First-principles data

Calculations on MnSc2S4Cl2 (I4/mmm, tetragonal) with PET-OMat-S (machine-learned potential) (remark: without LO-TO splitting) yield a top optical phonon of 369 cm⁻¹.
Calculations on NaSb (P4/mmm) (+2% biaxial strain in the (001) plane) with GGA-PBEsol (remark: without LO-TO splitting) yield a top optical phonon of 175 cm⁻¹.
With MACE-MPA-0 (machine-learned potential), we obtain for PbB2SnO6 (R-3, rhombohedral) (remark: without LO-TO splitting) a top optical phonon of 1157 cm⁻¹.
With PET-OMAD-S (machine-learned potential), we obtain for ZrTiN (Pmn21) (remark: without LO-TO splitting) a top optical phonon of 580 cm⁻¹.